A surface As atom (bonded to 3 In, and to Al of the adsorbate; 0.2 Å below the adsorbate-free surface's top heavy atom; one of 2 alike) beside the adsorbed product of the step AlMe3 → AlMe2* + Me* on bare InAs(110) (coverage 0.64 per nm²) was studied in HSE06 ΔSCF on r2SCAN+rVV10 geometries (remark: its lab check passed, but had no case like this; the product may have lower forms), where its As 3d5/2 binding energy shift relative to the substrate peak equals -0.03 eV.